## S<sub>8</sub>Sn<sub>3</sub>Zr (R-3m), uniaxial strain ∥ [0001]: -3%
PET-OMat-S (machine-learned potential) results
E(ε) − E(0): 5.069 meV per atom
uniaxial stress (+ tensile, − compressive): -2.221 GPa

## cubic cesium calcium chloride, -1.5% biaxial strain parallel to (110)
DFT (LDA) results
E(ε) − E(0): 2.575 meV per atom
mean in-plane stress (negative in compression): -0.982 GPa

## AlInO<sub>3</sub> (R32), -2% biaxial strain parallel to (10-10)
DFT-PBEsol results
E(ε) − E(0): 9.403 meV per atom
mean in-plane stress (negative in compression): -6.843 GPa

## BiIr2NbS8 (Pmn21), +1% biaxial strain in the (001) plane
PBE+D3(BJ) results
E(ε) − E(0): 2.353 meV per atom
mean in-plane stress (negative in compression): 1.859 GPa

## AsGaIn<sub>3</sub>Sb<sub>3</sub> (Pmm2), uniaxial strain ∥ [010]: +1.6%
DFT-PBEsol results
E(ε) − E(0): 1.281 meV per atom
uniaxial stress (+ tensile, − compressive): 0.892 GPa

## Ge<sub>3</sub>Ni<sub>3</sub>PdSi (Pm), uniaxial strain ∥ [100]: +3.6%
DFT (LDA) results
remark: doubtful
E(ε) − E(0): 7.620 meV per atom

## HfLa<sub>2</sub>O<sub>6</sub>Sr (P2<sub>1</sub>/c), under +1.2% shear between [001] and [010]
MACE-MPA-0 (machine-learned potential) results
E(ε) − E(0): 0.339 meV per atom
shear stress: 0.582 GPa

## CoNiCu (C2), -3% biaxial strain in the (010) plane
DFT-PBEsol results
remark: doubtful
E(ε) − E(0): 24.27 meV per atom

## Ag3Cu3Sn2 (Amm2), +2% biaxial strain in the (010) plane
DFT-PBE results
remark: doubtful
E(ε) − E(0): 3.410 meV per atom

## C54 TiSi2 (Fddd), +0.75% uniaxial strain along [100]
MACE-MPA-0 (machine-learned potential) results
E(ε) − E(0): 0.587 meV per atom
uniaxial stress (+ tensile, − compressive): 1.757 GPa

## Se<sub>5</sub>TaV (Pm), -1% biaxial strain parallel to (001)
PBE+D3(BJ) results
E(ε) − E(0): 0.731 meV per atom
mean in-plane stress (negative in compression): -0.392 GPa

## wurtz-stannite CdLi<sub>2</sub>S<sub>4</sub>Sn, +2.4% biaxial strain parallel to (001)
PET-MAD-S 1.6 (machine-learned potential) results
E(ε) − E(0): 6.314 meV per atom
mean in-plane stress (negative in compression): 1.776 GPa

## CdS<sub>3</sub>Se<sub>3</sub>Zn<sub>5</sub> (Cm), -1.5% biaxial strain parallel to (100)
Stillinger-Weber (force field) results
E(ε) − E(0): 4.812 meV per atom
mean in-plane stress (negative in compression): -2.330 GPa

## NbO<sub>4</sub>Ta (P2<sub>1</sub>/c), -0.5% biaxial strain parallel to (010)
MACE-MPA-0 (machine-learned potential) results
E(ε) − E(0): 0.409 meV per atom
mean in-plane stress (negative in compression): -1.095 GPa

## CoNiPt<sub>2</sub> (Cmmm), +1.5% biaxial strain parallel to (100)
PET-OMat-S (machine-learned potential) results
remark: not the ground state
E(ε) − E(0): 6.903 meV per atom
mean in-plane stress (negative in compression): 5.420 GPa

## η-AuSn<sub>4</sub> (Ccce), -3.6% biaxial strain parallel to (100)
PET-MAD-S 1.6 (machine-learned potential) results
E(ε) − E(0): 18.60 meV per atom
mean in-plane stress (negative in compression): -3.321 GPa

## Na5LiF6 (C2/m), -1.5% uniaxial strain along [100]
PET-MAD-S 1.6 (machine-learned potential) results
E(ε) − E(0): 0.659 meV per atom
uniaxial stress (+ tensile, − compressive): -1.217 GPa

## AuITe<sub>2</sub> (Pmma), +2.4% biaxial strain parallel to (001)
PET-OMat-S (machine-learned potential) results
E(ε) − E(0): 6.757 meV per atom
mean in-plane stress (negative in compression): 1.416 GPa

## Li<sub>3</sub>NaNb<sub>2</sub>O<sub>12</sub>Ta<sub>2</sub> (Cm), +1.5% biaxial strain parallel to (001)
CHGNet 0.3.0+D3(BJ) (machine-learned potential) results
E(ε) − E(0): 2.430 meV per atom
mean in-plane stress (negative in compression): 1.642 GPa

## GeSiSn<sub>2</sub> (P-4m2), uniaxial strain ∥ [110]: +1%
LAK results
E(ε) − E(0): 0.681 meV per atom
uniaxial stress (+ tensile, − compressive): 0.747 GPa

## Cu<sub>7</sub>InO<sub>4</sub> (P2/m), +2% strain along [001], no Poisson relaxation
MACE-MPA-0 (machine-learned potential) results
E(ε) − E(0): 1.549 meV per atom
uniaxial stress (+ tensile, − compressive): 1.702 GPa

## CdZn6Se3Te4 (R3m), +3% biaxial strain in the (0001) plane
DFT-r2SCAN results
E(ε) − E(0): 14.47 meV per atom
mean in-plane stress (negative in compression): 2.809 GPa

## Sn3S2Se4 (C2/m), +1.5% biaxial strain in the (100) plane, other dimensions held
PBE+D3(BJ) results
E(ε) − E(0): 3.169 meV per atom
mean in-plane stress (negative in compression): 1.502 GPa

## rock-salt lead sulphide, +1.5% biaxial strain parallel to (001)
DFT-PBE results
E(ε) − E(0): 4.616 meV per atom
mean in-plane stress (negative in compression): 1.870 GPa

## Ca<sub>2</sub>Cr<sub>2</sub>O<sub>5</sub> (Pbam), +1% biaxial strain parallel to (001)
PET-OMat-S (machine-learned potential) results
remark: not the ground state
E(ε) − E(0): 1.113 meV per atom
mean in-plane stress (negative in compression): 1.431 GPa

## C<sub>7</sub>Mo<sub>6</sub>W (P-6m2), +0.8% biaxial strain parallel to (11-20)
MACE-MPA-0 (machine-learned potential) results
E(ε) − E(0): 2.984 meV per atom
mean in-plane stress (negative in compression): 5.798 GPa

## Al<sub>2</sub>Ni<sub>3</sub> (P4/mmm), +2.25% biaxial strain parallel to (001)
PET-OMat-S (machine-learned potential) results
E(ε) − E(0): 4.516 meV per atom
mean in-plane stress (negative in compression): 3.029 GPa

## Br<sub>3</sub>Cl<sub>3</sub>K<sub>2</sub>Ru (R3m), +2% biaxial strain parallel to (0001)
PET-OMat-S (machine-learned potential) results
E(ε) − E(0): 1.482 meV per atom
mean in-plane stress (negative in compression): 0.368 GPa

## Ge<sub>2</sub>O<sub>8</sub>SiW (Immm), +2.4% biaxial strain in (001), no Poisson relaxation
PET-MAD-S 1.6 (machine-learned potential) results
E(ε) − E(0): 21.30 meV per atom
mean in-plane stress (negative in compression): 13.91 GPa

## half-Heusler TiCoSb (F-43m), -2.4% uniaxial strain along [110]
DFT (LDA) results
E(ε) − E(0): 6.050 meV per atom
uniaxial stress (+ tensile, − compressive): -4.857 GPa

## hexagonal GST-147, -2% biaxial strain parallel to (0001)
rev-vdW-DF2 results
E(ε) − E(0): 5.726 meV per atom
mean in-plane stress (negative in compression): -1.507 GPa

## BiGe<sub>2</sub>Sb<sub>3</sub>Te<sub>8</sub> (Pm), under +6.75% shear between [100] and [010]
DFT-PBEsol results
E(ε) − E(0): 8.096 meV per atom
shear stress: 0.764 GPa